First-principles data

According to r2SCAN, Mg3 N5 Ta1 Zr1 [Cm, #8] has a theoretical direct gap E<sub>g</sub>^dir of 1.61 eV.